An In atom (bonded to 6 O at 2.10 to 2.31 Å) in a-InGaZnO4 (cooling rate 3 K/ps) (pristine structure from quench run 8) was studied in LAK on r2SCAN geometries (remark: such values missed their lab check, which had only other elements; a learned potential made the glass), where its ¹¹⁵In nuclear quadrupole coupling constant (C_Q) equals -266 MHz. Within RPBE + defect scattering theory, W on Cu's site in CuAl in C2/m (the 4i Cu site whose nearest neighbor is Al at 2.38 Å, cell with β = 125°) (remark: not checked against measurements) is found to have an orientationally averaged specific residual resistivity (dilute limit) of 36.8 μΩ cm per at.%. perovskite GdScO3 ((001) film at -1% biaxial strain, space group P21/m, pseudocubic axes a ≤ b) was studied in PBEsol on r2SCAN+rVV10 geometries (remark: not checked against measurements), where its site-averaged aa component of the O Born effective charge tensor equals -2.72 e, its mean oxygen dynamical effective charge along the b axis equals -2.49 e and its mean Born effective charge Z*cc of O equals -2.70 e. An O atom (bonded to Ru, and to 3 Cu of the surface; one of 3 alike) of intact adsorbed RuO4 on clean Cu(111) (areal coverage of 1.14 per square nanometer) was studied in r2SCAN ΔSCF on r2SCAN+rVV10 geometries (remark: not checked against measurements), where its O 1s core-electron binding energy shift (ΔCEBE) relative to O bound to Ru in an isolated RuO4 molecule once the adsorbate-free substrate's work function is added equals -4.82 eV, its O 1s initial-state shift vs. Ru-bound O in RuO4(g), adsorbate-free surface work function added equals -1.68 eV and its final-state contribution to the O 1s core-level shift relative to O bonded to Ru in gas-phase RuO4, with the work function of the adsorbate-free surface added equals -3.14 eV. An O atom (neighbours Zn at 1.94 Å (which has 3 O), Zn at 2.01 Å (5 O), Zn at 2.01 Å (4 O), Zn at 2.06 Å (4 O); 2.79 Å from the defect) at an O vacancy (charge +1; the missing O was bonded to 4 Zn; nearest metals Zn at 1.8 Å, Zn at 1.9 Å, Zn at 2.4 Å, Zn at 3.0 Å and Zn at 3.1 Å) in a-GaZnO (Ga:Zn = 1:5) was studied in r2SCAN meta-GGA (remark: not checked against measurements; a learned potential made the glass; this form is never the stable one in HSE06), where its oxygen-17 isotropic hyperfine coupling (HFC) equals -38.6 MHz, its smallest-magnitude principal value of the ¹⁷O hyperfine tensor equals -29.5 MHz, its ¹⁷O hyperfine coupling Ayy (intermediate-magnitude principal value) equals -29.6 MHz and its largest-magnitude ¹⁷O A-tensor principal component equals -56.7 MHz. Al_i in 2H-molybdenum diselenide was studied in r2SCAN+rVV10 with HSE06 band edges (remark: a lower state may be missing), where its no-phonon line energy for electron trapping by the defect in charge state +2 equals 0.99 eV, its relaxation energy for electron capture in charge state +2 equals 0.02 eV and its PL FWHM (300 K, electron capture, initial charge +2) equals 0.07 eV. Within transition-state theory on rev-vdW-DF2//r2SCAN+rVV10, the etch step (*Si)(*SiH)2SiH + H2O(g) → (*Si)(*SiH)2Si(OH) + H2(g) (H2O replacing H) on Si(110) with a single hydrogen atom chemisorbed on each first-layer silicon atom (lateral cell size: 1.25 nm²) (remark: r2SCAN+rVV10 missed its lab check on barriers) is found to have a log10 of the rate of passage through the TS in s⁻¹ per free site from the gas-phase reactant at 1 Torr and 25 °C of -19.2, a log10 of the rate of passage through the TS in s⁻¹ per free site from the gas-phase reactant at 1 Torr and 250 °C of -10.0, a log10 of the rate of passage through the TS in s⁻¹ per free site from the gas-phase reactant at 1 Torr and 600 °C of -5.0 and a log₁₀ of the surface reaction rate constant k (s⁻¹) from the adsorbed state at 25 °C of -13.1. the gas-phase dissociative ionization e⁻ + C3H6 → CH3CHCH⁺ (rearranged) + H + 2 e⁻ (parent molecule: propene) was studied in PBE0-D3(BJ)//ωB97X-D3(BJ), where its minimum energy thermochemically required for the reaction at 0 K equals 11.90 eV. gaseous P(tBu)Cl2 (name: (tert-butyl)dichlorophosphine) was studied in ωB97X-D3(BJ), where its Hirshfeld partial charge on phosphorus equals 0.19 e, its Hirshfeld charge on the tert-butyl group equals 0.00 e and its Hirshfeld charge on each Cl atom equals -0.09 e. Within r2SCAN meta-GGA, the 13 non-hydroxyl O atoms (those within 4 Å of the defect) at interstitial H (charge +1; as a hydroxyl; nearest metals Zn at 2.4 Å, Ga at 2.5 Å, In at 2.6 Å, In at 2.7 Å and In at 2.7 Å) in a-InGaZnO (In:Ga:Zn = 2:1:1) (remark: not checked against measurements; a learned potential made the glass; without the cell's charged background, about 0.2 eV higher per unit of positive charge) is found to have a mean initial-state O 1s core-level shift (CLS) in binding energy vs. the same atoms without the defect of 0.07 eV. Within LAK on r2SCAN geometries, Ti-doped β-Ga2O3 (C2/m, 4.17% of Ga sites substituted, 1.6×10²¹ cm⁻³) (neutral dopant in a periodic supercell, site coordinated by 6 O, undoped r2SCAN lattice parameters, Cs site symmetry, without SOC) (remark: the same calculation in HSE06 missed its lab check; dopant states pin the Fermi level, so the carrier count is an estimate) is found to have a theoretical change in the gap between the host-like VBM and CBM on doping of 0.136 eV. N on O's site in a stack of orthorhombic Hf0.5Zr0.5O2 between W(001) electrodes with 6.0 more O per nm² (in the electrode's outer plane at interface 1, at a site bonded to 1 W + 2 Zr, 7.5×10¹³ per cm²) was studied in DFT (PBEsol) (remark: one site in one model; the defect moves or rebonds away from this site; includes another atom's leaving its site; includes a wider rearrangement of the stack; not checked against measurements), where its ΔEf at the gate-electrode Fermi level, N2 and O2 molecules as references equals 1.89 eV. the gas-phase reaction CHICO → CHI + CO was studied in a collision-limit estimate on CCSD(T)//PBE0-D3(BJ) with Lindemann falloff (remark: not checked against measurements; a ground state's spin is unsure), where its common logarithm of an upper bound to k in s⁻¹ at 300 °C, N2 bath gas at 100 Pa equals -10.2. the aqueous reaction Si(NH2)2NH(SiH2NH)3 (ring cluster model of silicon nitride) + HF with Si–N cleavage at Si(NH2)2-NH (1 M etchant, 3 more waters treated explicitly, associative channel) was studied in ωB97M-V/SMD//B3LYP-D4 (remark: this method missed its lab check), where its G(product complex) − G(separated reactants) at 25 °C equals -71.6 kJ/mol. Within HSE06 ΔSCF on r2SCAN+rVV10 geometries, a surface O atom (bonded to 4 Al; level with the adsorbate-free surface's top heavy atom) beside reacted SiI4 (split into I3Si (on Al and O) and I (on Al)) on clean (0001)-oriented α-Al2O3 surface (areal coverage of 0.73 per square nanometer) (remark: its lab check passed, but had no case like this; other products may be lower) is found to have an O 1s BE (vs. E_vac of the adsorbate-free surface, one-point calibration to experiment) of 536.28 eV and a binding energy offset of the oxygen 1s photoemission peak from the substrate's own peak of 1.04 eV. Within DFT (PBEsol), Ca-Ti co-doped wurtzite Al0.67Sc0.33N with 4.17% Ca and 4.17% Ti on the cation sites (no applied stress, one SQS realization with cell contents Al28Sc16Ti2Ca2N48, uniformly poled (one domain)) (remark: not checked against measurements) is found to have a piezoelectric coefficient e33 of 2.79 C m⁻², a piezoelectric coefficient e31 of -0.72 C m⁻², a piezoelectric coefficient e15 of -0.25 C m⁻² and an effective piezoelectric stress coefficient e31,f of a clamped film of -2.92 C m⁻².